First-principles data

vdW-DF-cx gives LaYRu2Pb2Si2 in P-1 (remark: doubtful: it includes the strain energy of another functional's geometry) an E_mix (ref. LaRuPbSi and YRuPbSi, both P21/m) of 6.843 meV atom⁻¹.